Simulation summary

Within PBEsol on HSE06 geometries, the Li_Ga–Mn_Ga pair in GaN (charge 0, spin 1, about Cs symmetry, nucleus: Ga with 4 N at 1.93 to 2.01 Å, 3.2 Å from the atom with the most spin, mean of 2 alike) is found to have an e²qQ/h for ⁶⁹Ga of 19.0 MHz and a Voronoi atomic spin population ρ of 0.010 electrons.
Within PBEsol on HSE06 geometries, the Li_Ga–H_i pair in monoclinic Ga2O3 (charge +1, spin 1, on the Ga site with 4 O at a mean 1.84 Å, about Cs symmetry, nucleus: Ga with 4 O at 1.82 to 1.89 Å, 1.89 Å from the atom with the most spin, mean of 2 alike) (remark: the sign means little, as η is near 1) is found to have an e²qQ/h for ⁶⁹Ga of 17.8 MHz.
Within DD-PBE0 on HSE06 geometries, the Ga_Zn–Li_Zn pair in InGaZnO4 [P2/m, #10] (Ga and Zn ordered in rows, charge +1, spin 1/2, about C1 symmetry, nucleus: Ga with 4 O at 1.83 to 1.88 Å, 2.65 Å from the atom with the most spin) is found to have an e²qQ/h for ⁶⁹Ga of -8.86 MHz and a Voronoi atomic spin population ρ of -0.004 electrons.
Within DD-PBE0 on HSE06 geometries, Ga on Al's site next to a vacancy of Al in θ-Al2O3 [C2/m] (charge -2, spin 1/2, on the Al site with 4 O at a mean 1.77 Å and the Al site with 4 O at a mean 1.77 Å, about C1 symmetry, nucleus: Ga with 4 O at 1.82 to 1.88 Å, part of the defect, 6.04 Å from the atom with the most spin) is found to have an e²qQ/h for ⁶⁹Ga of 20.8 MHz and a Voronoi atomic spin population ρ of 0.000 electrons.
The Ga_Si–S_O pair in α-quartz SiO2 [P3221, #154] (charge 0, spin 1/2, about C1 symmetry, nucleus: Ga with 3 O at 1.76 to 1.79 Å and 1 S at 2.34 Å, part of the defect, 2.34 Å from the atom with the most spin) was studied in DD-PBE0 on HSE06 geometries, where its e²qQ/h for ⁶⁹Ga equals 57.5 MHz and its Voronoi atomic spin population ρ equals -0.005 electrons.